Simulation summary

The (001) facet of intermetallic Ag₂Al₃ (C2/m) (10.0 Å slab) was studied in DFT (r2SCAN), where its density of states N(E) averaged over approximately E_F ± 0.2 eV equals 0.384 states/eV per atom.